Calculations on Zn₃MgNa₂Rb₂As₄ (space group Fmm2) (P = 4.5 GPa) with hybrid DFT (HSE06) yield a computed energy gap of 1.21 eV.
With DFT-PBEsol, we obtain for In₂Pd (space group I4/mcm) (+1.6% biaxial strain parallel to (100)) a computed energy gap of 0.00 eV.
Calculations on MgSbO₂F (space group P2₁/m) with hybrid DFT (HSE06) yield a computed energy gap of 4.37 eV.
Calculations on Ba2BiSbO6 (space group C2/m) (+3% uniaxial strain along [100]) with M06-SX yield a computed energy gap of 3.10 eV.
Calculations on HfLu₂MgO₆ (space group R3̄) with DD-RSH-CAM yield a computed energy gap of 7.26 eV.
With r2SCAN0, we obtain for RbAsCl3F (space group P1) (-4.5% biaxial strain in the (001) plane) a computed energy gap of 5.63 eV.
With hybrid DFT (HSE06), we obtain for Ti₂InTlO₇ (space group C2) a computed energy gap of 3.62 eV.
Calculations on TaAs2 (space group P-1) with hybrid DFT (HSE06) yield a computed energy gap of 0.00 eV.
Calculations on GaPt₃ (space group Fmmm) with SCAN+rVV10 yield a computed energy gap of 0.00 eV.
With WC, we obtain for AlTi₃N (space group P4/mbm) (fixed Ti₃GaN cell) a computed energy gap of 0.00 eV.
Calculations on AlSeCl₇ (space group P1) with HSE06+D3(BJ) yield a computed energy gap of 4.11 eV.
Calculations on Cu₄SSeTe₂ (space group P3m1) (+3% biaxial strain parallel to (101̄0), zero out-of-plane strain) with HISS+SOC yield a computed energy gap of 0.00 eV.
Calculations on SiC (space group Imm2) (+1.6% biaxial strain parallel to (100), zero out-of-plane strain) with hybrid DFT (HSE06) yield a computed energy gap of 1.37 eV. In the lab, unstrained SiC (3C) shows a band gap of 2.3 eV (indirect; same value listed for 0 K and room temperature).
Calculations on ThCs₂I₂Br₄ (space group C2/m) with MGGAC yield a computed energy gap of 4.14 eV.
Calculations on ZrSnNa₂Se₃S (space group Pm) with DFT-PBEsol yield a computed energy gap of 0.00 eV.
With mBJ, we obtain for Al2BP3 (space group I-4m2) a computed energy gap of 1.70 eV.